Pb2FeTaO6 (lead iron tantalum oxide) in Amm2, element: Fe
functional: PBEsol+U+V (U and V by linear response)
maximum local magnetic moment (PBEsol+U+V): 3.85 μB

V2O3F in Pc
functional: r2SCAN+U
crystal density: 4.53 g/cc
formation energy ΔE_cp relative to the most competing phases: 28 meV atom⁻¹
experimental value: V2O3F (rutile, P42/mnm): density 4.57 g/cm³ (X-ray density, X-ray cell)

ScBa2SbO6 in Fm-3m
functional: DFT (r2SCAN)
shear modulus: 100.6 GPa
Young's modulus E: 248 GPa

Al(NO3)(SeO3)·6H2O in R3
functional: r2SCAN+rVV10
crystal density: 2.20 g/cc
formation energy ΔE_cp relative to the most competing phases: 39 meV atom⁻¹
crystal binding energy relative to isolated atoms: 3.86 eV/atom